First-principles data

crystal & case & theory & remark & desorption energy of the gaseous product [eV] \\
\hline
α-cristobalite SiO$_2$(101) with 4.9 single Si-OH groups per nm² & etch step (*O)2(*S)SiF + HF(g) + H2O(g) → (*O)(*S)SiF2 + *OH + H2O(g) (HF breaking the Si-O back bond, with H2O as the proton's relay; S in place of one of the site's O neighbours), 1.63 nm² surface cell & r2SCAN+rVV10 & not checked against measurements; a better way to the gas may need less & 0.45 \\